Relaxed structures from a DFT study of a kink in the B step (close-packed, with a triangular microfacet) on the (111) surface of Pt (Fm-3m); unreconstructed, from the vicinal (17 19 9) surface with kinks 12.5 Å apart and terraces 8.0 Å wide

They can include metastable forms, forms that only their symmetry keeps from distorting, and reference structures, such as a clean host or a free molecule. Many lattices were held, and may come from another functional.

A slab (119 Pt atoms), relaxed in PBEsol:
119
Lattice="12.6909 0 0 1.5108 8.1696 0 0 0 29.1" pbc="T T F"
Pt 1.444 3.198 6.232
Pt 11.467 3.679 6.342
Pt 8.801 4.166 6.476
Pt 6.086 4.649 6.605
Pt 3.325 5.071 6.696
Pt 13.304 5.623 6.788
Pt 10.579 6.118 6.91
Pt 7.855 6.599 7.041
Pt 5.12 7.061 7.143
Pt 2.427 7.539 7.289
Pt 12.373 8.012 7.414
Pt 8.128 0.335 7.547
Pt 5.412 0.83 7.671
Pt 2.721 1.353 7.714
Pt 12.652 1.788 7.913
Pt 9.926 2.284 8.05
Pt 7.224 2.788 8.176
Pt 4.526 3.291 8.344
Pt 1.831 3.857 8.716
Pt 11.792 4.357 8.863
Pt 9.074 4.862 9.002
Pt 6.358 5.362 9.129
Pt 3.662 5.89 9.248
Pt 13.624 6.414 9.384
Pt 10.894 6.914 9.521
Pt 8.168 7.414 9.656
Pt 5.443 7.925 9.752
Pt 1.226 0.265 9.894
Pt 11.19 0.76 10.027
Pt 8.466 1.259 10.169
Pt 5.754 1.755 10.303
Pt 3.052 2.225 10.477
Pt 13.002 2.716 10.66
Pt 10.274 3.216 10.804
Pt 7.551 3.722 10.941
Pt 4.83 4.231 11.079
Pt 2.121 4.748 11.234
Pt 12.095 5.255 11.379
Pt 9.376 5.759 11.523
Pt 6.654 6.265 11.655
Pt 3.944 6.787 11.794
Pt 13.91 7.298 11.943
Pt 11.191 7.801 12.086
Pt 6.961 0.128 12.227
Pt 4.249 0.629 12.364
Pt 1.526 1.128 12.522
Pt 11.489 1.632 12.674
Pt 8.765 2.134 12.815
Pt 6.045 2.635 12.95
Pt 3.326 3.136 13.107
Pt 13.297 3.639 13.264
Pt 10.578 4.143 13.408
Pt 7.862 4.65 13.549
Pt 5.142 5.157 13.679
Pt 2.422 5.659 13.809
Pt 12.389 6.162 13.961
Pt 9.669 6.663 14.115
Pt 6.953 7.166 14.256
Pt 4.233 7.669 14.401
Pt 0 0 14.55
Pt 9.969 0.501 14.699
Pt 7.249 1.004 14.844
Pt 4.532 1.507 14.985
Pt 1.813 2.008 15.139
Pt 11.78 2.51 15.291
Pt 9.059 3.012 15.421
Pt 6.339 3.52 15.551
Pt 3.623 4.027 15.692
Pt 0.905 4.531 15.836
Pt 10.875 5.033 15.993
Pt 8.157 5.535 16.15
Pt 5.437 6.036 16.285
Pt 2.713 6.537 16.426
Pt 12.676 7.041 16.578
Pt 9.953 7.541 16.736
Pt 7.241 8.042 16.873
Pt 3.011 0.369 17.014
Pt 0.291 0.871 17.157
Pt 10.258 1.382 17.306
Pt 7.548 1.905 17.445
Pt 4.826 2.41 17.577
Pt 2.107 2.915 17.721
Pt 12.081 3.422 17.866
Pt 9.372 3.939 18.021
Pt 6.651 4.448 18.159
Pt 3.927 4.954 18.296
Pt 1.199 5.454 18.44
Pt 11.15 5.945 18.623
Pt 8.448 6.415 18.797
Pt 5.736 6.911 18.931
Pt 3.012 7.41 19.073
Pt 12.976 7.905 19.206
Pt 8.759 0.244 19.348
Pt 6.034 0.756 19.444
Pt 3.308 1.256 19.579
Pt 0.578 1.755 19.716
Pt 10.54 2.279 19.852
Pt 7.844 2.807 19.971
Pt 5.128 3.307 20.098
Pt 2.41 3.813 20.237
Pt 12.371 4.313 20.384
Pt 9.676 4.878 20.756
Pt 6.978 5.381 20.924
Pt 4.276 5.885 21.05
Pt 1.55 6.381 21.187
Pt 11.481 6.816 21.386
Pt 8.79 7.34 21.429
Pt 6.074 7.834 21.553
Pt 1.829 0.157 21.686
Pt 11.774 0.631 21.811
Pt 9.082 1.108 21.957
Pt 6.347 1.571 22.059
Pt 3.622 2.051 22.19
Pt 0.897 2.547 22.312
Pt 10.877 3.098 22.404
Pt 8.115 3.521 22.495
Pt 5.4 4.004 22.624
Pt 2.735 4.49 22.758
Pt 12.758 4.971 22.868
